crystal & space group & case & functional & remark & result \\
\hline
ZnEt2 adsorbed on zinc-blende ZnS(110), with one H2S for each top Zn, a third of them split into SH and H & - & molecular adsorption, coverage 0.82 nm⁻² & r2SCAN+rVV10 & - & net Bader charge of the adsorbate -0.03 e; ΔE$_{vac}$ on adsorption 0.07 eV \\
initially bare monoclinic WO3(001), after adsorbing 5.5 HF per nm² & - & removal of one surface atom as H2O(g), 1.08 nm² cell & HSE06//r2SCAN+rVV10 & not checked against measurements; an upper bound & E$_{rem}$, lowest value among the sites found, any ligands sourced from the surface 1.02 eV \\
polar dissociation of an isolated SiH(NiPr$_2$) molecule to Si(NiPr$_2$)⁺ and H⁻ by electron impact & - & - & CCSD(T)//ωB97X-D3(BJ) & not checked against measurements & thermodynamic energy threshold E$_{thr}$ at 0 K 8.40 eV \\
trigonal Al$_3$Cu$_2$ & P$\bar{3}$m1 & freestanding 0.2-nm-thick (11$\bar{2}$0)-oriented thin film, 1-atom-thick layer & r2SCAN & this method missed its lab check on elements' work functions & workfunction ϕ 4.40 eV \\
surface step Rh(CH$_2$CHCH$_2$)$_2$* + O* → Rh(CH$_2$CHCH$_2$)* + CH$_2$CH(CH$_2$)O* on the (100) face of rhodium & - & - & rev-vdW-DF2 & this method puts whole depositions too far uphill & reaction energy E$_{rxn}$, non-interacting separate adsorbates 0.55 eV \\
cleavage of the In–As bond by HF in water for the In(OH)$_2$(H$_2$O)-AsH$_2$ cluster model of InAs & - & plus 3 explicit H2O, etchant conc. 1 M, route beginning with attachment of the incoming group to the metal & PBE0-D3(BJ)/SMD//B3LYP-D4 & this method missed its lab check; includes the metal's uptake of water; the metal may hold too few waters & Gibbs free energy of the product complex relative to the separated reactants at 25 °C 34.6 kJ mol⁻¹ \\
4H-SiC & P63mc & Ga on Si's site, on the hexagonal site of Si, net spin 1 μB at charge 0 and 0 μB at charge -1 & HISS & from an extrapolated curve; such values missed their lab check & ΔE$_{rel}$ at q = 0, initial geometry q = -1 0.36 eV; Huang–Rhys S of the final charge state 0 after a vertical transition at the geometry of charge state -1 7.2 \\
amorphous In-Ga-Zn oxide (In:Ga:Zn = 2:3:1) & - & Zn atom (bonded to 5 O; 3.09 Å from the defect) at an O vacancy holding one H (charge -1; as H on metal; the missing O was bonded to 1 In, 2 Ga and 1 Zn; nearest metals Zn at 1.6 Å, Ga at 2.0 Å, Ga at 2.1 Å, In at 2.5 Å and Ga at 2.9 Å) & LAK on r2SCAN geometries & such values missed their lab check; a learned potential made the glass; it may ionize in a larger cell; metals trap two of the electrons, and in HSE06 such forms are almost never as stable as charge +1 & C_Q (e²qQ/h) of ⁶⁷Zn 23.0 MHz \\
surface step SiI$_2$OC(CH$_3$)(CHC(CH$_3$)(O))* → acac* + SiI$_2$* on the Sc/Si-terminated ScSi(010) surface (axes c < a < b) & - & acac: acetylacetonate & harmonic transition-state theory on r2SCAN+rVV10//rev-vdW-DF2 & the same calculation in rev-vdW-DF2 missed its lab check on barriers; only an estimate, as no saddle converged; a reactant or product has no intact minimum; further bonds break past the saddle & log10 k$_{fwd}$ (s⁻¹) at 200 °C 8.5; log10 k$_{fwd}$ (s⁻¹) at 300 °C 9.2; log10 k$_{fwd}$ (s⁻¹) at 400 °C 9.7 \\
breaking of the Sc-O bond in a cluster model of Sc$_2$O$_3$, ScF$_2$(H$_2$O)-OSc(OH)$_2$(H$_2$O), by HF with H$_3$O⁺ participation in the aqueous phase & - & route starting with metal binding of the new group, in 1 M pre-associated etchant with 3 extra explicit solvent waters & ωB97M-V/C-PCM//B3LYP-D4 & this method missed its lab check; includes the metal's uptake of water; the metal may hold too few waters; forms with a further bridge, which can be much lower, were left out & Gibbs free energy of the reactant complex relative to the separated reactants at 25 °C -203.4 kJ mol⁻¹ \\
zircon-type hafnium(IV) silicate & - & Al-vacancy pair (Al$_{\mathrm{Si}}$–V$_{\mathrm{O}}$), global-minimum configuration found for each charge state & DD-r2SCAN & the pair may not be bound; not checked against measurements & minimum principal component of the elastic dipole tensor, charge state -1, Fermi level at the valence band maximum (positive for expansion) -2.4 eV; intermediate principal value of the elastic dipole tensor (positive = expansive) for charge state -1, Fermi level at the VBM 1.8 eV; largest principal elastic dipole component, q = -1, Fermi level referenced to and set at the VBM (positive sign for lattice dilation) 6.0 eV \\
pristine Al(111) after an uptake of 1.2 O atoms nm⁻² & - & recoil ejection of Al from the surface, Al kicked along the outward surface normal with 5.224 eV, bonded by 9 Al-Al and 1 Al-O bonds, 0.76 Å beneath the topmost atom, 0.83 nm² supercell, T = 0 K, single trajectory & r2SCAN molecular dynamics & - & magnetisation integrated within the Al's atomic spheres at t = 75.3 fs 0.00 μB; magnetisation integrated within the Al's atomic spheres at t = 93.3 fs 0.07 μB; magnetisation integrated within the Al's atomic spheres at t = 120.3 fs 0.10 μB; magnetisation integrated within the Al's atomic spheres at t = 150.3 fs 0.11 μB \\
lone H atom on free-standing monolayer h-BN with a hexagonal hole made by removing the six atoms of one ring & - & in the landing configuration & RPBE-D3(0) on r2SCAN+rVV10 geometries & - & total spin magnetic moment 1 μB \\
AlCp adsorbed on Al-terminated D023-ZrAl3(110) & - & - & optB88-vdW//rev-vdW-DF2 & the same calculation in rev-vdW-DF2 missed its lab check on binding energies & harmonic Gibbs free energy of adsorption at 10 Pa and 200 °C -0.48 eV; harmonic Gibbs free energy of adsorption at 10 Pa and 300 °C -0.24 eV; harmonic Gibbs free energy of adsorption at 10 Pa and 400 °C -0.01 eV \\
amorphous In-Zn mixed oxide with a molar In-to-Zn ratio of 1:1 & - & Zn atom (neighbours O at 1.94, 2.03 and 2.03 Å; H at 1.68 Å; nearest metal In at 2.94 Å; 1.68 Å from the defect) at an O vacancy holding one H (charge 0; as H on metal; the missing O was bonded to 2 In and 1 Zn; nearest metals Zn at 1.9 Å, In at 2.1 Å, In at 2.9 Å, In at 3.2 Å and In at 3.4 Å) & HSE06 on r2SCAN geometries & not checked against measurements; a learned potential made the glass; it may ionize in a larger cell; the isotropic part lacks core polarization; this form is never the stable one in HSE06 & isotropic value of the ⁶⁷Zn hyperfine A tensor 17.7 MHz; principal ⁶⁷Zn HFCC (smallest in magnitude) 16.4 MHz; intermediate-magnitude ⁶⁷Zn A-tensor principal component 16.6 MHz; largest-magnitude principal value of the ⁶⁷Zn hyperfine tensor 20.1 MHz \\
amorphous In-Ga-Zn oxide (In:Ga:Zn = 1:4:1) & - & O atom (bonded to 2 In and 1 Ga; 3.06 Å from the defect) at interstitial H (charge -1; as H on metal; nearest metals Zn at 1.7 Å, In at 1.8 Å, Ga at 2.8 Å, Ga at 2.9 Å and Ga at 3.4 Å) & HSE06 on r2SCAN geometries & such values missed their lab check; a learned potential made the glass; usually not the lowest form at this charge & ¹⁷O C_Q 6.28 MHz \\